First-principles data

Within r²SCAN, amorphous Si46H30C24 at 1.954 g/cm³ (remark: a learned potential made the glass) is found to have a dielectric constant κ (static) of 9.14.